## amorphous indium gallium zinc oxide with an atomic ratio of In:Ga:Zn = 4:2:3, Ga atom (bonded to 5 O at 1.89 to 2.01 Å), undefected host, quenched structure no. 4
HSE06 on r2SCAN geometries results
remark: such values missed their lab check; a learned potential made the glass
⁷¹Ga quadrupolar coupling constant C_Q: 13.7 MHz

## amorphous In-Ga-Zn oxide (In:Ga:Zn = 2:1:1), Ga atom (bonded to 4 O; 2.73 Å from the defect) at an O vacancy (charge +2; the missing O was bonded to 2 In and 1 Zn; nearest metals In at 2.5 Å, In at 2.5 Å, Zn at 2.6 Å, Ga at 2.7 Å and Ga at 3.4 Å)
LAK on r2SCAN geometries results
remark: such values missed their lab check; a learned potential made the glass
⁷¹Ga quadrupolar coupling constant C_Q: 21.6 MHz

## amorphous InGaZnO4 cooled from the melt at 3 K/ps, Ga atom (bonded to 4 O at 1.83 to 1.92 Å), undefected host, quenched structure no. 8
r2SCAN with semicore states results
remark: such values missed their lab check; a learned potential made the glass
⁷¹Ga quadrupolar coupling constant C_Q: 14.8 MHz

## gallium zinc oxide (amorphous, 5 Ga per 1 Zn), Ga atom (bonded to 4 O; 3.89 Å from the defect) at interstitial H (charge -1; as H on metal; nearest metals Ga at 1.7 Å, Ga at 2.0 Å, Ga at 2.5 Å, Zn at 2.9 Å and Ga at 3.1 Å)
HSE06 on r2SCAN geometries results
remark: such values missed their lab check; a learned potential made the glass; usually not the lowest form at this charge
⁷¹Ga quadrupolar coupling constant C_Q: -21.6 MHz

## amorphous Ga2O3 (a-Ga2O3), Ga atom (bonded to 4 O at 1.83 to 1.91 Å), undefected host, quenched structure no. 2
r²SCAN results
remark: such values missed their lab check; a learned potential made the glass
⁷¹Ga quadrupolar coupling constant C_Q: 16.1 MHz
asymmetry parameter of the nuclear quadrupole interaction: 0.43

## amorphous indium gallium zinc oxide with an atomic ratio of In:Ga:Zn = 1:3:2, Ga atom (bonded to 4 O; 3.56 Å from the defect) (the lower in coupling of 2 such) at an O vacancy holding one H (charge -1; as H on metal; the missing O was bonded to 3 Ga; nearest metals Ga at 1.6 Å, Ga at 1.8 Å, Ga at 2.1 Å, Ga at 3.4 Å and Ga at 3.6 Å)
r²SCAN results
remark: such values missed their lab check; a learned potential made the glass; metals trap two of the electrons, and in HSE06 such forms are almost never as stable as charge +1
⁷¹Ga quadrupolar coupling constant C_Q: 14.9 MHz
asymmetry parameter of the nuclear quadrupole interaction: 0.83

## amorphous indium gallium zinc oxide with an atomic ratio of In:Ga:Zn = 1:3:6, Ga atom (bonded to 5 O at 1.83 to 2.05 Å), undefected host, quenched structure no. 4
r²SCAN results
remark: such values missed their lab check; a learned potential made the glass; the sign means little, as η is near 1
⁷¹Ga quadrupolar coupling constant C_Q: 16.4 MHz
asymmetry parameter of the nuclear quadrupole interaction: 0.99

## amorphous indium gallium zinc oxide with an atomic ratio of In:Ga:Zn = 1:4:1, Ga atom (bonded to 4 O; 2.54 Å from the defect) at an O vacancy (charge +2; the missing O was bonded to 1 In and 2 Ga; nearest metals Ga at 2.1 Å, Ga at 2.3 Å, Ga at 2.5 Å, In at 2.9 Å and Ga at 2.9 Å)
LAK on r2SCAN geometries results
remark: such values missed their lab check; a learned potential made the glass; the sign means little, as η is near 1
⁷¹Ga quadrupolar coupling constant C_Q: -7.0 MHz

## indium gallium oxide (amorphous, 1 In per 5 Ga), Ga atom (bonded to 4 O; 2.98 Å from the defect) at interstitial H (charge -1; as a hydroxyl; nearest metals Ga at 2.3 Å, Ga at 2.4 Å, In at 2.6 Å, Ga at 2.8 Å and Ga at 3.0 Å)
LAK on r2SCAN geometries results
remark: such values missed their lab check; a learned potential made the glass; metals trap two of the electrons, and in HSE06 such forms are almost never as stable as charge +1
⁷¹Ga quadrupolar coupling constant C_Q: 11.6 MHz

## indium gallium oxide (amorphous, 1 In per 1 Ga), Ga atom (bonded to 4 O at 1.82 to 1.87 Å) (the 2nd highest in coupling of 3 such), undefected host, quenched structure no. 4
r²SCAN results
remark: such values missed their lab check; a learned potential made the glass
⁷¹Ga quadrupolar coupling constant C_Q: 16.2 MHz
asymmetry parameter of the nuclear quadrupole interaction: 0.48

## amorphous indium gallium zinc oxide with an atomic ratio of In:Ga:Zn = 1:2:1, Ga atom (bonded to 4 O; 2.78 Å from the defect) at interstitial H (charge +1; as a hydroxyl; nearest metals Ga at 2.4 Å, Zn at 2.7 Å, In at 2.7 Å, Ga at 2.8 Å and In at 3.0 Å)
r²SCAN results
remark: such values missed their lab check; a learned potential made the glass
⁷¹Ga quadrupolar coupling constant C_Q: 14.3 MHz
asymmetry parameter of the nuclear quadrupole interaction: 0.76

## gallium zinc oxide (amorphous, 1 Ga per 1 Zn), Ga atom (bonded to 4 O at 1.81 to 1.89 Å) (the lower in coupling of 2 such), undefected host, quenched structure no. 1
HSE06 on r2SCAN geometries results
remark: such values missed their lab check; a learned potential made the glass
⁷¹Ga quadrupolar coupling constant C_Q: 12.4 MHz

## amorphous indium gallium zinc oxide with an atomic ratio of In:Ga:Zn = 2:3:1, Ga atom (bonded to 4 O; 3.66 Å from the defect) at interstitial H (charge +1; as a hydroxyl; nearest metals Ga at 2.4 Å, Zn at 2.8 Å, In at 2.8 Å, In at 3.4 Å and In at 3.5 Å)
HSE06 on r2SCAN geometries results
remark: such values missed their lab check; a learned potential made the glass
⁷¹Ga quadrupolar coupling constant C_Q: 24.5 MHz

## amorphous indium gallium zinc oxide with an atomic ratio of In:Ga:Zn = 1:1:4, Ga atom (bonded to 4 O; 2.72 Å from the defect) at an O vacancy holding two H (charge 0; as two H on metals; the missing O was bonded to 1 In and 3 Zn; nearest metals Zn at 1.9 Å, Zn at 2.1 Å, Zn at 2.3 Å, In at 2.6 Å and Zn at 3.1 Å)
r²SCAN results
remark: such values missed their lab check; a learned potential made the glass
⁷¹Ga quadrupolar coupling constant C_Q: 13.1 MHz
asymmetry parameter of the nuclear quadrupole interaction: 0.66

## amorphous indium gallium zinc oxide with an atomic ratio of In:Ga:Zn = 1:1:2, Ga atom (neighbours O at 1.87, 1.90, 1.93, 1.97 and 2.18 Å; nearest metal In at 2.94 Å; 2.25 Å from the defect) at interstitial H (charge +1; as a hydroxyl; nearest metals Ga at 2.3 Å, Zn at 2.4 Å, Zn at 2.5 Å, Zn at 2.6 Å and In at 3.1 Å)
LAK on r2SCAN geometries results
remark: such values missed their lab check; a learned potential made the glass
⁷¹Ga quadrupolar coupling constant C_Q: 13.0 MHz
asymmetry parameter of the nuclear quadrupole interaction: 0.46

## indium gallium oxide (amorphous, 1 In per 2 Ga), Ga atom (neighbours O at 1.88, 1.94, 1.94, 1.97 and 1.98 Å; nearest metal In at 3.01 Å; 3.2 Å from the defect) at interstitial H (charge +1; as a hydroxyl; nearest metals Ga at 2.3 Å, In at 2.5 Å, Ga at 2.7 Å, Ga at 2.8 Å and In at 3.1 Å)
r²SCAN results
remark: such values missed their lab check; a learned potential made the glass
⁷¹Ga quadrupolar coupling constant C_Q: 22.3 MHz
asymmetry parameter of the nuclear quadrupole interaction: 0.71

## amorphous indium gallium zinc oxide with an atomic ratio of In:Ga:Zn = 2:2:1, Ga atom (bonded to 4 O at 1.81 to 1.90 Å), undefected host, quenched structure no. 2
r²SCAN results
remark: such values missed their lab check; a learned potential made the glass
⁷¹Ga quadrupolar coupling constant C_Q: 21.0 MHz
asymmetry parameter of the nuclear quadrupole interaction: 0.79

## indium gallium oxide (amorphous, 3 In per 1 Ga), Ga atom (bonded to 4 O; to 5 O without the defect; 2.40 Å from the defect) at an O vacancy (charge 0; the missing O was bonded to 1 In and 2 Ga; nearest metals Ga at 1.5 Å, In at 1.9 Å, Ga at 2.4 Å, Ga at 2.7 Å and Ga at 3.5 Å)
LAK on r2SCAN geometries results
remark: such values missed their lab check; a learned potential made the glass; the sign means little, as η is near 1
⁷¹Ga quadrupolar coupling constant C_Q: -20.4 MHz

## amorphous indium gallium zinc oxide with an atomic ratio of In:Ga:Zn = 3:1:2, Ga atom (bonded to 4 O; 3.51 Å from the defect) at interstitial H (charge +1; as a hydroxyl; nearest metals Ga at 2.7 Å, In at 2.8 Å, In at 2.8 Å, In at 2.8 Å and Zn at 2.9 Å)
LAK on r2SCAN geometries results
remark: such values missed their lab check; a learned potential made the glass; includes a lasting rearrangement of the glass
⁷¹Ga quadrupolar coupling constant C_Q: 27.2 MHz